A neutral vacant Ti site (VTi) (site 2 of 2) in Ta3Ti3Si4 in C2, no. 5 (pure-element reservoirs, 30-atom supercell) was studied in DFT-PBEsol (remark: doubtful: it relaxed to a cell whose proportions differ from the given one's by over 8%), where its energy of formation equals 3.87 eV. The (110) face of ordered Hf0.6Ti0.4N in I4/mmm, no. 139 (8.8-Å-thick slab) was studied in DFT-HSE06, where its WF equals 1.93 eV. Within r2SCAN+rVV10, the (100) face of FeLaCN in P4/nmm, no. 129 (7.2-Å-thick slab) is found to have a density of states within about 0.2 eV of the Fermi energy of 0.495 states/eV per atom. SnLa2BaO6 in P21/c, no. 14 was studied in RS-DDH, where its theoretical largest energy gap near the Fermi level equals 5.756 eV and its theoretical electronic gap between occupied and empty levels equals 5.756 eV. The (100) face of FeLiN in Pmn21, no. 31 (4.3-Å-thick slab) was studied in MACE-MPA-0 (machine-learned potential), where its surface energy equals 1.26 J m⁻². Within DFT-r2SCAN, the (100) surface of TiSiC2 in P-4m2 (7.9 Å film) is found to have a VBM depth below vacuum of 4.48 eV. Within DFT-PBEsol, Nb replacing Cu (NbCu) (site 2 of 2) in kesterite ZnCu2GeTe4 (1 out of 8) (remark: doubtful: the moment doesn't fit the electron count, so bands are partly filled on this k-mesh) is found to have a net μ_spin per cell of 0.689 Bohr magnetons and a largest on-site spin moment of 0.516 Bohr magnetons. AlGaS3 in Pnma, no. 62 was studied in DFT-HSE06, where its theoretical minimum direct band gap equals 3.842 eV. Within DFT-PBEsol, AgAl6 in R-3m (remark: without LO-TO splitting) is found to have a highest-frequency Γ mode without LO–TO splitting of 326 cm^-1. Zr2PtGe2 in P4/mbm was studied in vdW-DF-cx (remark: doubtful: the average over energy may be far from the value at the Fermi level itself, and can even change the other way), where its density of states within about 0.4 eV of the Fermi energy equals 0.491 states/eV per atom. Within DFT-r2SCAN, the (10-10) face of Pb2MgS2Se in P-3m1, no. 164 (14.0-Å-thick slab) is found to have a surface energy of 0.42 J m⁻². The (010) surface of Ba2ThAg2Se5 in C2/m (4.3 Å film) was studied in DFT-PBEsol, where its CBM depth below vacuum equals 2.77 eV. Within DFT-HSE06, Al replacing Co (AlCo) in AuCo4Zr in F-43m, no. 216 (1 out of 16) is found to have a substitution energy E_sub of -0.74 eV. Ti2CuSi2 in C2/m, no. 12 was studied in PET-OMat-S (machine-learned potential), where its bulk modulus K equals 147 GPa. Within DFT-HSE06, the (100) face of Zn2IrTa in I-4m2, no. 119 (10.4-Å-thick slab) (remark: doubtful: it includes the strain energy of another functional's geometry) is found to have a surface energy of 2.12 J m⁻². The (10-10) face of δ-Al3Pd2 (7.3-Å-thick slab) was studied in v2-sregTM, where its WF equals 4.58 eV. The (11-20) face of SrLi4As2 in R-3m, no. 166 (6.6-Å-thick slab) was studied in mBEEF, where its VBM depth below vacuum equals 4.08 eV. Within DFT-r2SCAN, AlPdLu in P31m, no. 157 is found to have a length of lattice vector a of 7.129 angstrom and a unit-cell parameter c of 3.866 angstrom. Neutral interstitial O (O_i) in Sn3Pb4Te7 in P-1, no. 2 (pure-element reservoirs, 28-atom supercell) was studied in SevenNet-l3i5 (machine-learned potential), where its energy of formation equals -0.90 eV. The (100) face of ThLa2CaN4 in I4/mmm, no. 139 (5.1-Å-thick slab) was studied in DFT-r2SCAN, where its CBM depth below vacuum equals 1.35 eV. Within r2SCAN+SOC, the (110) surface of Nb5Se4 in I4/m (13.9 Å film) (remark: doubtful: it includes the strain energy of another functional's geometry) is found to have a surface energy of 0.61 J m⁻². Cr replacing Ge (CrGe) in germanium disulfide in P42/nmc, no. 137 (1 out of 8) was studied in HSE06+D3(BJ), where its theoretical largest energy gap near the Fermi level equals 0.859 eV, its theoretical electronic gap between occupied and empty levels equals 0.859 eV, its net μ_spin per cell equals 2 Bohr magnetons and its largest on-site spin moment equals 2.107 Bohr magnetons. Experimentally, undoped GeS2 (amorphous) has an optical gap of 3.15 eV. A 2D form of MoSSe in Pnnm, no. 58 (2 monolayers) was studied in rVV10, where its VBM depth below vacuum equals 5.37 eV. Within r2SCAN+rVV10, the (010) face of VMnSb2O8 in Cmmm, no. 65 (9.8-Å-thick slab) is found to have a total magnetic moment per atom of 0.50 μB/atom. Within r2SCAN+SOC, Ag substituting for Mg in Mg3Y3PtPd2 in P31m (1 in 9) (remark: doubtful: it includes the strain energy of another functional's geometry) is found to have a substitution energy E_sub of 0.21 eV. Within HSEsol, a neutral vacant La site (VLa) (site 2 of 2) in CuLa6Se5 in C2/m, no. 12 (36-site supercell) is found to have a density of states within about 0.4 eV of the Fermi energy of 0.488 states/eV per atom. A neutral La-on-Ga antisite (4-fold site) in La2Ir4CuGa3 in P-4m2 (30-atom cell) was studied in r2SCAN+D3(BJ)-ATM, where its density of states within about 0.4 eV of the Fermi energy equals 0.399 states/eV per atom. Within DFT (LDA), a thin (110)-oriented layer of Ga4Ca3Si2 (thickness ≈ 8 Å, indices referred to the ordered cell, Y substituted for the outermost Ca) is found to have a WF of 4.33 eV. A neutral Rh-on-Ca antisite (RhCa) in Rh3Ca2P in R-3m, no. 166 (24-site supercell) was studied in DFT-PBEsol, where its density of states within about 0.4 eV of the Fermi energy equals 0.695 states/eV per atom. Te substituting for B in In2Ga2BAs5 in I-4m2 (1 in 5) was studied in DFT-HSE06 (remark: doubtful: the cell isn't fully relaxed), where its substitution energy E_sub equals -1.42 eV. Within DFT-PBEsol, Au replacing Mg (AuMg) (site 2 of 2) in ZnNiMg4 in Fmmm, no. 69 (1 out of 16) is found to have a length of lattice vector a of 8.980 angstrom, a b-axis lattice constant of 8.948 angstrom, a unit-cell parameter c of 10.72 angstrom, a ⟨d⟩ from the doped site to its 13 NNs of 2.976 angstrom and a ΔV_atom/V_atom of -1.784 %. Within PBEsol+SOC, Cl replacing O (ClO) (next to 2 Al, 1 Fe and 1 Mg) in AlFeMgO4 in Imma, no. 74 (1 out of 16) (remark: doubtful) is found to have a net μ_spin per cell of 0.032 Bohr magnetons, a largest on-site spin moment of 3.891 Bohr magnetons and a largest absolute orbital contribution to an atom's magnetic moment of 0.038 Bohr magnetons.